Crystal	Symmetry	Case	Method	Result
ScMn4Al8	I4/mmm	neutral Al-on-Mn antisite, 26-atom cell	TM	density of states within about 0.4 eV of the Fermi level 0.563 states/eV per atom
Ag2MnSnS4	I-42m	Pb substituting for Ag, 1 in 8	DFT-PBEsol	density of states within about 0.4 eV of the Fermi level 0.163 states/eV per atom; spin polarisation near the Fermi level -36.27 %; net spin moment of the cell 19.02 μB; largest spin moment on one atom 3.937 μB
C15 Cr$_2$Ti	-	-	r2SCAN+SOC	density of states within about 0.4 eV of the Fermi level 0.587 states/eV per atom
MoSi2-type Ti2Pd	I4/mmm	Hf substituting for Ti, 1 in 18	SOGGA	density of states within about 0.4 eV of the Fermi level 0.778 states/eV per atom